Task: estimate the DFT-r2SCAN result for Mn2CuGe (P4/mmm).
Answer: E_form -0.08 eV atom⁻¹

Q: What does SCAN+rVV10 give for Cs2Te (Pnma)?
A: The E_form is -1.20 eV atom⁻¹.
When it is measured, the formation enthalpy is -361.42 kJ/mol (solution calorimetry).

Q: What does PET-MAD-S 1.6 (machine-learned potential) give for GaB2NSb2 (P3m1)?
A: The E_form is 0.12 eV atom⁻¹.

Q: What does DFT-HSE06 give for Mg5ZnO6 (No. 123) (remark: doubtful: it includes the strain energy of another functional's geometry)?
A: The E_form is -2.61 eV atom⁻¹.

Task: estimate the DFT-PBEsol result for NaMoAl2F6 (No. 225).
Answer: E_form -1.82 eV atom⁻¹

Task: estimate the SevenNet-l3i5 (machine-learned potential) result for HfBi2 (P4/nmm).
Answer: E_form -0.02 eV atom⁻¹

Q: What does PET-MAD-S 1.6 (machine-learned potential) give for Ta2Al (No. 139)?
A: The E_form is -0.10 eV atom⁻¹.
Experiment gives Ta2Al (P42/mnm) a formation enthalpy of -34.2 kJ/mol, or -0.118 eV/atom (298 K, Knudsen effusion mass spectrometry).

Q: What does RPA@r²SCAN give for SrMgNH (R3m)?
A: The E_form is -0.58 eV atom⁻¹.